[r²SCAN+rVV10 shifted to the HSE06 gap] SrBr₂·6H₂O in P321: direct absorption onset at α = 1 μm⁻¹ = 5.57 eV, calculated absorption onset relative to the band gap = 0.09 eV, direct absorption onset at α = 10 μm⁻¹ = 6.58 eV, direct contribution to the absorption coefficient at 589 nm = 0.00 per μm, limiting efficiency of a 0.5-micrometre-thick solar cell based on the direct absorption spectrum = 0.0 %
[r²SCAN+rVV10 shifted to the HSE06 gap] C₈H₁₂CaN₂O₈ in P2₁/c: direct absorption onset at α = 1 μm⁻¹ = 6.07 eV, calculated absorption onset relative to the band gap = 0.26 eV, direct absorption onset at α = 10 μm⁻¹ = 6.17 eV, direct contribution to the absorption coefficient at 589 nm = 0.00 per μm, limiting efficiency of a 0.5-micrometre-thick solar cell based on the direct absorption spectrum = 0.0 %
[r²SCAN+rVV10 shifted to the HSE06 gap] GeB₂O₅ in P1: direct absorption onset at α = 1 μm⁻¹ = 7.19 eV, calculated absorption onset relative to the band gap = 0.41 eV, direct absorption onset at α = 10 μm⁻¹ = 7.91 eV, direct contribution to the absorption coefficient at 589 nm = 0.00 per μm, limiting efficiency of a 0.5-micrometre-thick solar cell based on the direct absorption spectrum = 0.0 %
[r²SCAN shifted to the HSE06 gap] LaMgReO6 in P312: direct absorption onset at α = 1 μm⁻¹ = 3.70 eV, calculated absorption onset relative to the band gap = 0.29 eV, direct absorption onset at α = 10 μm⁻¹ = 3.95 eV, direct contribution to the absorption coefficient at 589 nm = 0.00 per μm, limiting efficiency of a 0.5-micrometre-thick solar cell based on the direct absorption spectrum = 0.6 %